Simulation summary

According to PBEsol, a neutral Mo-on-Ta antisite defect in Ta₂MoN₃ (space group P6̄m2, #187) (24-atom cell, from the pure elements) has a defect formation enthalpy ΔHf of 1.42 eV.